Computed values

rev-vdW-DF2 gives a 3-layer stack of WSe2 in AbA CaC AbA stacking (sites lettered from the bottom, anions in capitals, doped by two symmetric gates, carriers at 300 K, atoms held fixed) (remark: not checked against measurements) a share of the carriers on layer 1 from the bottom with 3×10¹³ holes per cm² of 0.28, a share of the carriers on layer 2 from the bottom with 3×10¹³ holes per cm² of 0.43, a share of the carriers on layer 3 from the bottom with 3×10¹³ holes per cm² of 0.28, a share of the carriers on layer 1 from the bottom with 1×10¹³ holes per cm² of 0.23, a share of the carriers on layer 2 from the bottom with 1×10¹³ holes per cm² of 0.53 and a share of the carriers on layer 3 from the bottom with 1×10¹³ holes per cm² of 0.23.